First-principles data

Task: estimate the r²SCAN+U result for MnNbO$_{4}$ (space group P2/c, no. 13).
Answer: effective mass of holes at an angle of 8° to [10$\bar{1}$] 0.57 m0, hole effective mass along [010] 1.2 m0 and effective mass of holes at an angle of 5° to [101] 5.2 m0

Q: What does r²SCAN give for trirutile zinc tantalate?
A: The hole effective mass m$_{h}$* in the (001) plane is 1.9 m0 and the hole effective mass along c is 2.7 m0.

Q: What does r²SCAN+U give for HfMnO$_{3}$ (space group R$\bar{3}$, no. 148)?
A: The hole effective mass m$_{h}$* in the (001) plane is 9.1 m0 and the hole effective mass along c is 3.0 m0.

Task: estimate the r²SCAN result for CaBi2InO6 (space group R3).
Answer: hole effective mass m$_{h}$* in the (001) plane 3.5 m0 and hole effective mass along c 4.3 m0

Q: What does r²SCAN+rVV10 give for C$_{18}$H$_{54}$B$_{2}$P$_{2}$Si$_{4}$ (space group P$\bar{1}$, no. 2)?
A: The hole effective mass m$_{h}$* at 16° from [001] is 15 m0.

Task: estimate the r²SCAN+rVV10 result for C$_{12}$H$_{8}$FeN$_{10}$ (space group C2/m, no. 12).
Answer: hole effective mass along [010] 0.71 m0 and hole effective mass along c 13 m0

Task: estimate the r²SCAN result for Ag$_{2}$F$_{6}$GaPd (space group P$\bar{1}$, no. 2).
Answer: effective mass of holes at an angle of 4° to [01$\bar{1}$] 2.9 m0 and valence-band hole effective mass at an angle of 12° to the reciprocal axis a* 8.6 m0

Task: estimate the r²SCAN+rVV10 result for AtBa$_{2}$P (space group R$\bar{3}$m, no. 166).
Answer: hole effective mass m$_{h}$* in the (001) plane 5.8 m0 and hole effective mass along c 13 m0